Computed values

PET-OMat-S (machine-learned potential) run on Ge₃C in P4̄m2 finished: V/N = 17.4 Å³ per atom
PET-MAD-S 1.6 (machine-learned potential) run on CsCaBN2 in I-4m2 finished: V/N = 24.5 Å³ per atom